Simulation summary

the reaction CH2CCHNH2* → CH2CCHNH* + H* on Al/Cu-terminated θ-CuAl2(101) by harmonic transition-state theory on optB88-vdW//rev-vdW-DF2 (remark: the same calculation in rev-vdW-DF2 missed its lab check on barriers) → log10(k_f/s⁻¹) at 200 °C 6.3, log10(k_f/s⁻¹) at 300 °C 7.5, log10(k_f/s⁻¹) at 400 °C 8.3, log10(k_rev/s⁻¹) at 300 °C, per site at unit coverages 2.5, log10 of the reactive sticking coefficient at 300 °C 0.0
elementary step AlF₂I* → AlFI* + F* on D0₂₃-type ZrAl₃(110) with Al termination by harmonic transition-state theory on rev-vdW-DF2 (remark: this method missed its lab check on barriers) → log10(k_f/s⁻¹) at 200 °C 7.8, log10(k_f/s⁻¹) at 300 °C 8.7, log10(k_f/s⁻¹) at 400 °C 9.4, log10(k_rev/s⁻¹) at 300 °C, per site at unit coverages 10.5, log10 of the reactive sticking coefficient at 300 °C 0.0
the reaction SiH2I2* → SiH2I* + I* on Si-terminated C54-TiSi2(111) precovered with 3.7 N(CH3)2 per nm², 1.36 nm² cell by harmonic transition-state theory on optB88-vdW//rev-vdW-DF2 (remark: the same calculation in rev-vdW-DF2 missed its lab check on clean surfaces' barriers; it may split as it lands; the layer rearranges into a higher form than its reference, and a lower one may exist) → log10(k_f/s⁻¹) at 200 °C 5.5, log10(k_f/s⁻¹) at 300 °C 6.7, log10(k_f/s⁻¹) at 400 °C 7.6
the reaction IrO(EtCp)* → IrO* + (EtCp)* on Ir(211) by harmonic transition-state theory on rev-vdW-DF2 (remark: this method missed its lab check on barriers; an adsorbate's ring lies on the surface, and has nearly left its metal; no saddle, as the path falls straight to the products) → log10(k_f/s⁻¹) at 200 °C 12.2, log10(k_f/s⁻¹) at 300 °C 12.3, log10(k_f/s⁻¹) at 400 °C 12.3
ALD surface step MoOCl₄* + Al* → MoOCl₃* + AlCl* on Mo(110) with 14.3 nm⁻² of preadsorbed Al, slab area 1.12 × 10⁻¹⁴ cm² per cell by harmonic transition-state theory on RPBE//rev-vdW-DF2 (remark: it may split as it lands; only an estimate, as no saddle converged; may be too fast, as any rise to the separated fragments isn't counted) → log10 of the forward rate constant in s⁻¹ at 200 °C, per site at unit coverages 4.7, log10 of the forward rate constant in s⁻¹ at 300 °C, per site at unit coverages 6.2, log10 of the forward rate constant in s⁻¹ at 400 °C, per site at unit coverages 7.2
reaction Ru(MeCp)2* + O* → Ru(MeCp)* + cyclo[C(CH3)(O)CHCHCHCH]* on Ru(0001) precovered with 7.5 O per nm², slab area 1.59 × 10⁻¹⁴ cm² per cell by harmonic transition-state theory on r2SCAN+rVV10//rev-vdW-DF2 (remark: the same calculation in rev-vdW-DF2 missed its lab check on clean surfaces' barriers; only an estimate, as no saddle converged; may be too fast, as any rise to the separated fragments isn't counted) → log10 of the forward rate constant in s⁻¹ at 200 °C, per site at unit coverages -11.3, log10 of the forward rate constant in s⁻¹ at 300 °C, per site at unit coverages -7.1, log10 of the forward rate constant in s⁻¹ at 400 °C, per site at unit coverages -4.0
the reaction Si3H8* → SiH3SiH2SiH2* + H* on Si-terminated CoSi2(111) precovered with 1.3 iPr-amd per nm², 1.49 nm² cell, iPr-amd: N,N'-diisopropylacetamidinate by harmonic transition-state theory on optB88-vdW//rev-vdW-DF2 (remark: the same calculation in rev-vdW-DF2 missed its lab check on clean surfaces' barriers) → log10(k_f/s⁻¹) at 200 °C 5.0, log10(k_f/s⁻¹) at 300 °C 6.2, log10(k_f/s⁻¹) at 400 °C 7.0, log10(k_rev/s⁻¹) at 300 °C, per site at unit coverages 1.5, log10 of the unblocked reaction probability per gas-surface encounter at 300 °C (no blocking by the layer) -5.8
reaction Al(Me-amd)(C2H5)2* → Al(Me-amd)(C2H5)* + C2H5* on Al-terminated NiAl(100), Me-amd: N,N'-dimethylacetamidinate by harmonic transition-state theory on RPBE//rev-vdW-DF2 (remark: a bond is so stretched that an adsorbate may be little more than its pieces) → log10(k_f/s⁻¹) at 200 °C 8.2, log10(k_f/s⁻¹) at 300 °C 9.0, log10(k_f/s⁻¹) at 400 °C 9.6
reaction Rh(C2H4)2(acac)* + O* → Rh(CH3C(O)CHC(CH2)O)(C2H4)2* + OH* on Rh(211) precovered with 7.9 O per nm², 1.78 nm² cell, acac: acetylacetonate by harmonic transition-state theory on rev-vdW-DF2 (remark: this method missed its lab check on clean surfaces' barriers; the surface itself rearranges; the layer rearranges into a higher form than its reference, and a lower one may exist; the barrier may be too high, as the path starts above the reactants' lowest state; may be too fast, as any rise to the separated fragments isn't counted) → log10 of the forward rate constant in s⁻¹ at 200 °C, per site at unit coverages -1.6, log10 of the forward rate constant in s⁻¹ at 300 °C, per site at unit coverages 0.7, log10 of the forward rate constant in s⁻¹ at 400 °C, per site at unit coverages 2.3
the reaction NiCl* → Ni* + Cl* on Ni/Si-terminated NiSi(010) (axes b < a < c) by harmonic transition-state theory on optB88-vdW//rev-vdW-DF2 (remark: the same calculation in rev-vdW-DF2 missed its lab check on barriers; the saddle has no imaginary mode on a rigid slab; the saddle is mainly another motion than the bond's breaking) → log10(k_f/s⁻¹) at 200 °C 11.0, log10(k_f/s⁻¹) at 300 °C 11.3, log10(k_f/s⁻¹) at 400 °C 11.4, log10(k_rev/s⁻¹) at 300 °C, per site at unit coverages 9.8
dissociation of adsorbed WOF₄ into adsorbed WF₄ and O on H-covered, Si-terminated tetragonal WSi₂(112) (7.2 H nm⁻²), slab area 1.24 × 10⁻¹⁴ cm² per cell by harmonic transition-state theory on rev-vdW-DF2 (remark: this method missed its lab check on clean surfaces' barriers; DFT didn't follow the whole path; may be too fast, as any rise to the separated fragments isn't counted) → log10(k_f/s⁻¹) at 200 °C -1.0, log10(k_f/s⁻¹) at 300 °C 1.2, log10(k_f/s⁻¹) at 400 °C 2.7, log10 of the unblocked reaction probability per gas-surface encounter at 300 °C (no blocking by the layer) -11.3
Hf(NH₃)I₂(ads) → Hf(NH₃)I(ads) + I(ads) on HfN(100) with mixed Hf/N termination by harmonic transition-state theory on rev-vdW-DF2 (remark: this method missed its lab check on barriers) → log10(k_f/s⁻¹) at 200 °C 8.5, log10(k_f/s⁻¹) at 300 °C 9.3, log10(k_f/s⁻¹) at 400 °C 9.9